Simulation summary

Crystal  Symmetry  System  Theory  Remark  Result
orthorhombic rhodium silicide  Pnma  unsupported (001) film with a thickness of 0.64 nm, made, 8 atomic planes, Si termination top and bottom, bulk-truncated d12(Si–Rh) = 0.93 Å, 300 K, I ∥ [010]  PBEsol + non-self-consistent spin-orbit coupling on rescaled r²SCAN geometries  not checked against measurements  conductance per unit width in the ballistic limit 4.31 G₀/nm; specific ballistic conductance Gb/A 0.526 ×10¹⁵ S/m²; ratio of ballistic conductance per cross-sectional area to that of the bulk 1.40; conductivity relative to bulk at the same constant relaxation time 1.50
cubic aluminum  Fm-3m  vacancy, supercell size increased to 256 sites  r2SCAN  this method missed its lab check on diffusion in compounds, but not in pure metals  migration barrier 0.78 eV
amorphous oxide with a metal composition of In:Ga:Zn = 3:1:2  -  O atom (neighbours Zn at 2.00 Å (which has 4 O), Zn at 2.00 Å (4 O), Ga at 2.09 Å (5 O), In at 2.16 Å (6 O)), non-defective cell, melt-quench realization 1, spectrum broadened by 1 eV, photon energies calibrated using the experimental ZnO peak  LAK with a full core hole on r²SCAN geometries  not checked against measurements; a learned potential made the glass  X-ray absorption cross-section σ at O K-edge peak 1 of 4 0.82 Mb; σ_abs at O K-edge peak 2 of 4 0.74 Mb; peak absorption cross section σ_peak at the oxygen K edge (3rd peak out of 4) 0.74 Mb; absolute height of the 4th of 4 oxygen K-edge XAS peaks 0.63 Mb
gas-phase reaction NbOCl3 → NbCl3 + O  -  -  PBE0-D3(BJ)  not checked against measurements  heat of reaction, ΔH, at 298 K 711.0 kJ/mol; reaction entropy ΔS at T = 298 K and p = 1 bar 162 J/(mol K)
organosilica glass (SiCOH) with Si:CH3 = 3:2 (model composition Si27C18O45H54)  -  reaction Si-CH3 + HF → Si-F + CH4 of one molecule with one Si-CH3 bond, avg. over 3 typical bond sites  rev-vdW-DF2 on r²SCAN+rVV10 geometries  the same calculation in r2SCAN+rVV10 missed its lab check on reaction energies; the glass is a bond-switching model  energy of reaction (referenced to the free gas and pristine glass, with the byproduct desorbed to the gas phase, negative when favorable) -1.40 eV
reduced-density amorphous InGaZnO4 (ρ = 5.24 g cm⁻³)  -  O atom (bonded to 2 Ga and 2 Zn; 3.33 Å from the defect) at interstitial H (charge +1; as a hydroxyl; nearest metals Ga at 2.4 Å, Zn at 2.7 Å, Zn at 2.9 Å, Zn at 2.9 Å and Ga at 3.1 Å)  LAK on r²SCAN geometries  such values missed their lab check; a learned potential made the glass  ¹⁷O NMR quadrupolar coupling parameter C_Q 4.10 MHz
perovskite-phase NaTaO3  -  film with +1% equibiaxial strain in the (001) plane, P21/m symmetry, axes apc ≤ bpc, monodomain, cell fully clamped, 0 K  PBEsol  the same calculation in r2SCAN+rVV10 missed its lab check; a very soft mode makes the permittivity uncertain normal to the film; the soft mode is very sensitive to the pseudopotentials  smallest principal component of the static permittivity tensor 120; second-largest eigenvalue of the total (electronic + ionic) dielectric tensor 510; largest principal static dielectric constant 1520
reaction of H3O⁺(aq) with the SiBN model cluster Si(NH2)3-NHBH2 that hydrolyzes the Si–N bond  -  1 M etchant, 3 more waters treated explicitly, associative channel  ωB97M-V/SMD//B3LYP-D4  this method missed its lab check  Eel(reactant complex) − Eel(separated reactants) -86.5 kJ/mol; electronic energy of the Si–O bond-forming first transition state with respect to the separated reactants -76.5 kJ/mol; electronic energy of formation of the first intermediate (adduct) from the isolated reactants -102.3 kJ/mol; relative electronic energy of TS2 (3 H transfers, separated reactants as zero) -67.9 kJ/mol; electronic energy of the adduct intermediate IM2 with respect to the separated reactants -168.3 kJ/mol; electronic energy of the third transition state relative to the separated reactants (Si-O forms and 2 H transfers) -93.7 kJ/mol
Ca-Si co-doped wurtzite AlN with 16.7% Ca and 16.7% Si on the cation sites  -  single-domain, fully relaxed Al32Ca8Si8N48 supercell, one special quasi-random structure  LDA  not checked against measurements  piezoelectric tensor element e31 -0.63 C m⁻²; piezoelectric tensor element e15 -0.41 C m⁻²; thin-film piezoelectric stress constant e31,f (clamped) -1.11 C m⁻²
adsorbate-free monoclinic HfO2(-111) surface  -  ordered monolayer of the amine C12H27N (R-NH2 → RNH2*, R = dodecyl), areal density 4.58 nm⁻², 2-molecule supercell  rev-vdW-DF2  this kind of calculation missed its lab check; such tilts were far too large  average cant angle of the tails, measured from the surface normal 41 degrees
hydroxylated (0001) surface of α-Al2O3 at a bridging OH coverage of 15.3 nm⁻²  -  band of the bend of OH bonded to two Al (the 2nd highest in wavenumber of 3 such; 2 modes per cell) at the reacting site before the step O-H* + O-HfCl3* → (O)2HfCl2* + HCl (earlier: HfCl4 binds at O-H and loses Cl as HCl), A_cell = 1.4 nm²  r²SCAN+rVV10  such values missed their lab check in r2SCAN+rVV10  lowest harmonic frequency in the band 852 cm^-1; maximum harmonic wavenumber among the band's modes 876 cm^-1; harmonic infrared absorption frequency for surface-normal polarisation 874 cm^-1; harmonic wavenumber ν̃ probed by an in-plane electric field 853 cm^-1
gas-phase reaction BHBr⁻ → BBr⁻ + H  -  -  ωB97M-V//ωB97X-D3(BJ)  not checked against measurements  energy of dissociation at 0 K 3.50 eV